DFT results

[mBEEF] Pb3SnS4 (R-3m): theoretical largest energy gap near the Fermi level = 0.545 eV, theoretical energy separation between the highest filled and lowest empty states = 0.545 eV
[DFT-r2SCAN] (1 0 0) tetragonal AuNb₂ surface (P4/nmm), 6.7 Å film: E_surf = 2.28 J/m^2
[DFT-HSE06] WP2 (C2/m), N substituting for P (6-fold site), 1 in 24: density of states N(E) averaged over approximately EF ± 0.4 eV = 0.213 states/eV per atom
[DFT (LDA)] 2H-WS2 (P63/mmc), Mn substituting for W, 1 in 8 (remark: doubtful: it includes the strain energy of another functional's geometry): substitutional energy = 1.82 eV
[AM05] tetragonal Cd₃MgTe₄ (I-42m), neutral Te vacancy, 32-atom cell, from the pure elements (remark: doubtful: it includes the strain energy of another functional's geometry): energy of formation = 2.81 eV
[OFR2] RhPtNiAl3 (P4mm): density of states N(E) averaged over approximately EF ± 0.4 eV = 0.397 states/eV per atom
[DFT-r2SCAN] monoclinic AuNaO₈S₂ (P2₁/c), neutral Na vacancy, 48-atom cell: mean radial displacement of the defect's first coordination shell (positive outward) = 0.043 Å, displacement d_max of the most displaced host atom = 0.169 Å
[HISS+SOC] AgGaS₄Zn₂, slab cut parallel to the (100) plane, about 11 Å thick ({110} on the underlying tetragonal axes), with Se for the outermost S: theoretical band gap = 2.62 eV
[DFT-r2SCAN] Cu5GaAl2 (I4/mmm), (100) surface, 4.2 Å film: theoretical band gap = 0.00 eV
[DFT-PBEsol] (1 1 0) cubic Au₂MgMn surface (Fm-3m), 6.8 Å film: density of states N(E) averaged over approximately EF ± 0.2 eV = 0.483 states/eV per atom, maximum local spin moment = 4.085 Bohr magnetons
[PET-OMat-S+D3(BJ) (machine-learned potential)] trigonal AlGaSSe (P-3m1), neutral Ga antisite on the Al site, 32-atom cell, from the pure elements: energy of formation = 0.20 eV
[DFT-HSE06] Zn5CdS2SeTe3 (Cm): V/N = 25.7 Å³ per atom
[DFT (LDA)] triclinic MnS₄Sb₂ (P-1), Cl-on-S substitution (site 2 of 4), 1 in 16 (remark: not the ground state; doubtful: it includes the strain energy of another functional's geometry): substitutional energy = 0.07 eV
[DFT-HSE06] (11-20) rhombohedral Al₄As₃GaP₂ surface (R3m), 7.9 Å film: electron affinity χ = 4.06 eV
[DFT-HSE06] (1 0 0) orthorhombic FeLaSi₂ surface (Cmcm), 6.2 Å film: density of states N(E) averaged over approximately EF ± 0.2 eV = 0.373 states/eV per atom, electron spin polarization in an energy window around EF = 2.39 %, maximum local spin moment = 3.022 Bohr magnetons
[DFT-r2SCAN] (0 1 0) orthorhombic Ba₂PdSr surface (Immm), 12.1 Å film: E_surf = 0.38 J/m^2